First-principles data

orthorhombic silicon(IV) sulfide (#72)
functional: GW (G₀W₀@PBEsol)
calculated energy band gap: 4.30 eV

ZrCl4 (P2/c)
functional: vdW-DF-cx
remark: doubtful
orientationally averaged effective hole mass (harmonic average): 1.764 m0